Crystal  Space group  Functional  PDOS(EF) of calcium 3d orbitals per eV per atom of Ca  PDOS(EF) of rhodium 4d orbitals per eV per atom of Rh  PDOS(EF) of copper 3d orbitals per eV per atom of Cu
monoclinic Ca₄RhCu  C2/c  DFT (r2SCAN)  0.39  0.18  0.037